Calculations on a defect pair of substitutional arsenic on the silicon site and substitutional fluorine on the oxygen site in quartz (silica) (P3221, #154) (charge state +1, total spin 1/2, approximate point group C1) with DD-PBE0 on HSE06 geometries (remark: this charge is never the stable one) yield a net spin on all the As atoms of 0.43 electrons, a net spin on all the F atoms of 0.00 electrons, a net spin on all the O atoms of 0.57 electrons and a net spin on all the Si atoms of 0.00 electrons. With PBEsol on HSE06 geometries, we obtain for a defect pair of substitutional oxygen on the arsenic site and a gallium vacancy in zinc-blende gallium arsenide (F-43m, #216) (charge state 0, S = 1, approximately Cs symmetry) a net spin on all the As atoms of 1.62 electrons, a net spin on all the Ga atoms of 0.37 electrons and a net spin on all the O atoms of 0.01 electrons.